orthorhombic VMnCuO4 in No. 63; r2SCAN; density: 4.86 g/cm³; energy relative to competing phases: 33 meV/atom; atomization energy per atom: 5.29 eV/atom
In3Te2 in R-3m; r2SCAN; density: 6.42 g/cm³; energy relative to competing phases: 37 meV/atom; atomization energy per atom: 2.69 eV/atom; density of states at the Fermi energy: 0.33 per eV per atom
tetragonal V2ScO4 in No. 141; r2SCAN+U; density: 4.41 g/cm³; energy relative to competing phases: 27 meV/atom; density of states at the Fermi energy: 0.14 per eV per atom
cubic Ag3GeTe4 in No. 221; r2SCAN+rVV10; density: 7.67 g/cm³; energy relative to competing phases: 36 meV/atom; atomization energy per atom: 2.98 eV/atom; density of states at the Fermi energy: 0.47 per eV per atom
Hf2Sb3Te in P21/m; r2SCAN+rVV10; density: 9.67 g/cm³; energy relative to competing phases: 128 meV/atom; atomization energy per atom: 4.54 eV/atom; density of states at the Fermi energy: 0.34 per eV per atom
tetragonal Ga8Se in No. 139; PBEsol; density: 6.35 g/cm³; energy relative to competing phases: 142 meV/atom; density of states at the Fermi energy: 0.40 per eV per atom
LiMnP2O7 in P21; r2SCAN+U; density: 3.03 g/cm³; energy relative to competing phases: -8 meV/atom
cubic samarium(III) nitride in No. 225; r2SCAN; density: 8.42 g/cm³; energy relative to competing phases: -288 meV/atom [lab value: density = 8.5 g/cm³ (cubic, theoretical (fully dense) density)]
RuIr2Te6 in C2/m; HSE06; density: 9.85 g/cm³; energy relative to competing phases: 20 meV/atom
lutetium orthoaluminate perovskite; r2SCAN; density: 8.34 g/cm³; energy relative to competing phases: 9 meV/atom; atomization energy per atom: 6.87 eV/atom [lab value: density = 8.34 g/cm³ (perovskite, single crystal)]
monoclinic V3InO9 in No. 15; r2SCAN+U; density: 3.14 g/cm³; energy relative to competing phases: 3 meV/atom
monoclinic GaSiO3 in No. 4; r2SCAN; density: 3.27 g/cm³; energy relative to competing phases: 88 meV/atom; atomization energy per atom: 5.64 eV/atom
cubic Bi4Au3La3 in No. 220; r2SCAN; density: 10.90 g/cm³; energy relative to competing phases: -71 meV/atom; atomization energy per atom: 4.05 eV/atom
tetragonal Ti5Te4 in No. 87, without spin polarization; r2SCAN+rVV10; density: 6.49 g/cm³; atomization energy per atom: 4.63 eV/atom; density of states at the Fermi energy: 0.677 per eV per atom
monoclinic PdCaSr in No. 14; r2SCAN; density: 4.08 g/cm³; energy relative to competing phases: 25 meV/atom; atomization energy per atom: 3.14 eV/atom; density of states at the Fermi energy: 0.48 per eV per atom
Dy2MnPtO6 in P21/c; r2SCAN+U; density: 9.42 g/cm³; energy relative to competing phases: 86 meV/atom
orthorhombic MnTbSi in No. 62; r2SCAN; density: 6.96 g/cm³; energy relative to competing phases: -2 meV/atom; density of states at the Fermi energy: 0.70 per eV per atom
delafossite platinum cobalt oxide; r2SCAN; density: 11.61 g/cm³; energy relative to competing phases: -113 meV/atom; atomization energy per atom: 5.10 eV/atom; density of states at the Fermi energy: 0.10 per eV per atom
Al5Sb3Te3 in Pmm2; r2SCAN+rVV10; density: 4.36 g/cm³; energy relative to competing phases: 7 meV/atom; atomization energy per atom: 3.51 eV/atom
orthorhombic Ni3Sc2 in No. 64; r2SCAN; density: 5.91 g/cm³; energy relative to competing phases: 51 meV/atom; atomization energy per atom: 4.83 eV/atom; density of states at the Fermi energy: 0.62 per eV per atom
CuZnGa4 in Pmma; r2SCAN; density: 7.00 g/cm³; energy relative to competing phases: 55 meV/atom; atomization energy per atom: 2.78 eV/atom; density of states at the Fermi energy: 0.28 per eV per atom
orthorhombic Nb4Bi2CaNa2O15 in No. 36; r2SCAN; density: 6.02 g/cm³; energy relative to competing phases: -5 meV/atom; atomization energy per atom: 5.81 eV/atom
rhombohedral Th2AsI2 in No. 166; rev-vdW-DF2; density: 7.85 g/cm³; energy relative to competing phases: -28 meV/atom; density of states at the Fermi energy: 0.46 per eV per atom
CrTaO4 in I41md; r2SCAN; density: 7.57 g/cm³; energy relative to competing phases: -17 meV/atom; atomization energy per atom: 6.64 eV/atom